CaSn₂Sb (P4/mmm, #123), neutral O interstitial, 32-atom supercell by r2SCAN → DOS within ~0.4 eV of E_F 0.442 states/eV per atom